Computed values

- the aqueous oxidation of the Si-Si bond of Si(OH)3-SiH2SiH3 (a cluster model of silicon) by H2O2, 3 further explicit waters, etchant at 1 mol/L, multistep oxidation: B3LYP-D4/C-PCM (remark: this method missed its lab check) increase in Gibbs energy at 25 °C across the pair of points setting the barrier in ωB97M-V 85.9 kJ mol⁻¹
- the aqueous cleavage of the Al-O bond of AlCl2(H2O)-OAl(OH)2(H2O) (a cluster model of Al2O3) by acid hydrolysis with H3O⁺, 3 further explicit waters, etchant at 1 mol/L, hydrolysis: B3LYP-D4/C-PCM (remark: this method missed its lab check; the metal has fewer neighbors than in many solids, so may react far more easily than its film; the metal may hold too few waters; ωB97M-V's barriers on metals are below measured ones; forms with a further bridge, which can be much lower, were left out) increase in Gibbs energy at 25 °C across the pair of points setting the barrier in ωB97M-V 28.7 kJ mol⁻¹
- breaking of the Ti-O bond in a cluster model of TiO2, Ti(OH)2F-OTi(OH)3, on reaction with HF in the aqueous phase, 3 further explicit waters, etchant at 1 mol/L, a path on which the metal first binds the new group: B3LYP-D4/C-PCM (remark: this method missed its lab check; the metal has fewer neighbors than in many solids, so may react far more easily than its film; the metal may hold too few waters; ωB97M-V's barriers on metals are below measured ones; forms with a further bridge, which can be much lower, were left out) increase in Gibbs energy at 25 °C across the pair of points setting the barrier in ωB97M-V 37.1 kJ mol⁻¹
- aqueous HF-assisted H2O2 oxidation of the Ge-H bond of GeH2(GeH3)-H, a cluster model for germanium, 3 further explicit waters, etchant at 1 mol/L, its parts already together, one-step oxidation: B3LYP-D4/C-PCM (remark: this method missed its lab check; B3LYP-D4 and ωB97M-V disagree, so the saddle may be misplaced; ωB97M-V's barriers for Ge and SiGe are far above those from measured etch rates) increase in Gibbs energy at 25 °C across the pair of points setting the barrier in ωB97M-V 111.2 kJ mol⁻¹
- aqueous-phase oxidation by H2O2 of the Si-H bond in silicon modeled as a Si(SiH3)3-H cluster, 3 further explicit waters, etchant at 1 mol/L, one-step oxidation: B3LYP-D4/C-PCM (remark: this method missed its lab check) increase in Gibbs energy at 25 °C across the pair of points setting the barrier in ωB97M-V 141.1 kJ mol⁻¹
- OH⁻/N(CH3)4⁺ etching of the Ge-H bond of GeH3-H in water, 3 further explicit waters, etchant at 1 mol/L, its parts already together, associative path: B3LYP-D4/C-PCM (remark: this method missed its lab check; rough, as its top isn't a saddle; ωB97M-V's barriers for Ge and SiGe are far above those from measured etch rates) increase in Gibbs energy at 25 °C across the pair of points setting the barrier in ωB97M-V 130.6 kJ mol⁻¹
- aqueous-phase Ge-O bond scission by H3PO4 in the SiGe oxide model cluster Ge(OH)3-OSiH3, 2 further explicit waters, etchant at 1 mol/L, associative path: B3LYP-D4/C-PCM (remark: this method missed its lab check) increase in Gibbs energy at 25 °C across the pair of points setting the barrier in ωB97M-V 35.3 kJ mol⁻¹
- breaking of the Si-N bond in a cluster model of SiCN, SiF3-NHCH3, on reaction with HF in the aqueous phase, 3 further explicit waters, etchant at 1 mol/L, associative path: B3LYP-D4/C-PCM (remark: this method missed its lab check; ωB97M-V's Si-N barriers are far below those from measured etch rates) increase in Gibbs energy at 25 °C across the pair of points setting the barrier in ωB97M-V 78.1 kJ mol⁻¹
- Ge–Ge bond oxidation in GeH(OH)2-GeH3 (a germanium cluster model) by H2SO5 in aqueous solution, 3 further explicit waters, etchant at 1 mol/L, its parts already together, multistep oxidation: B3LYP-D4/C-PCM (remark: this method missed its lab check; B3LYP-D4 and ωB97M-V disagree, so the saddle may be misplaced; ωB97M-V's barriers for Ge and SiGe are far above those from measured etch rates) increase in Gibbs energy at 25 °C across the pair of points setting the barrier in ωB97M-V 63.7 kJ mol⁻¹
- Si-O hydrolysis step in acidic wet etching of SiO2 (modeled by the Si(OSiH3)(OH)2-OSiH3 cluster) with aqueous H3O⁺, 1 further explicit water, etchant at 1 mol/L, associative path: B3LYP-D4/C-PCM (remark: this method missed its lab check; with so few waters the barrier may be far off) increase in Gibbs energy at 25 °C across the pair of points setting the barrier in ωB97M-V 89.1 kJ mol⁻¹
- aqueous-phase reaction SiH3-SiH3 + HF2⁻ (Si–Si cleavage, Si cluster model), no further explicit waters, etchant at 1 mol/L, associative path: B3LYP-D4/C-PCM (remark: this method missed its lab check; B3LYP-D4 and ωB97M-V disagree, so the saddle may be misplaced; with so few waters the barrier may be far off) increase in Gibbs energy at 25 °C across the pair of points setting the barrier in ωB97M-V 101.9 kJ mol⁻¹
- aqueous cleavage of the Si-C bond of Si(OH)2-CH2 in the ring Si(OH)2CH2(SiH2CH2) (a cluster model of SiC or SiCO) by water, 3 further explicit waters, in pure water, direct path with no adduct: B3LYP-D4/C-PCM (remark: this method missed its lab check) increase in Gibbs energy at 25 °C across the pair of points setting the barrier in ωB97M-V 131.1 kJ mol⁻¹
- breaking of the Si-N bond in a cluster model of SiCN, SiF3-N(CH3)SiH3, on reaction with H3PO4 in the aqueous phase, 3 further explicit waters, etchant at 1 mol/L, associative path: B3LYP-D4/C-PCM (remark: this method missed its lab check; rough, as its top isn't a saddle; ωB97M-V's Si-N barriers are far below those from measured etch rates) increase in Gibbs energy at 25 °C across the pair of points setting the barrier in ωB97M-V 46.1 kJ mol⁻¹
- HF-mediated aqueous cleavage of the Hf-O bond, doped/mixed HfO2 cluster model Hf(OH)3-OZr(OH)3, 3 further explicit waters, etchant at 1 mol/L, a path on which the metal first binds the new group: B3LYP-D4/C-PCM (remark: this method missed its lab check; the metal has fewer neighbors than in many solids, so may react far more easily than its film; the metal may hold too few waters; ωB97M-V's barriers on metals are below measured ones; forms with a further bridge, which can be much lower, were left out) increase in Gibbs energy at 25 °C across the pair of points setting the barrier in ωB97M-V 43.9 kJ mol⁻¹
- Hf-N bond-breaking reaction in wet etching of an oxidized hafnium nitride surface (modeled as the cluster HfF3-NH2) by aqueous H3PO4, 3 further explicit waters, etchant at 1 mol/L, a path on which the metal first binds the new group: B3LYP-D4/C-PCM (remark: this method missed its lab check; the metal has fewer neighbors than in many solids, so may react far more easily than its film; the metal may hold too few waters; ωB97M-V's barriers on metals are below measured ones) increase in Gibbs energy at 25 °C across the pair of points setting the barrier in ωB97M-V 58.8 kJ mol⁻¹
- aqueous-phase Si–N bond scission in the SiCN cluster model Si(CH2SiH3)(OH)2-NHSiH3 by HF in the presence of HCl, 3 further explicit waters, etchant at 1 mol/L, its parts already together, associative path: B3LYP-D4/C-PCM (remark: this method missed its lab check; ωB97M-V's Si-N barriers are far below those from measured etch rates) increase in Gibbs energy at 25 °C across the pair of points setting the barrier in ωB97M-V 37.8 kJ mol⁻¹